A surface Si atom (bonded to 3 Si, and to C of the adsorbate; 0.5 Å below the adsorbate-free surface's top heavy atom) beside reacted Mo(CO)6 (split into C5MoO5 (on Si) and CO (on Si)) on bare Si(100), with buckled dimers (p(2×2)) (coverage 0.85 per nm²) was studied in r²SCAN+rVV10 (remark: other products may be lower), where its shortest Si–Si bond length equals 2.39 Å, its max. Si-Si bond distance equals 2.44 Å and its surface–adsorbate Si–C bond length equals 1.85 Å.